Simulation summary

We ran EAM (force field) on PtPdTi₆ in #200 ((110) in-plane biaxial strain of +1.5%) (remark: without LO-TO splitting) and found that its maximum zone-center phonon frequency (no LO-TO splitting) is 411 1/cm.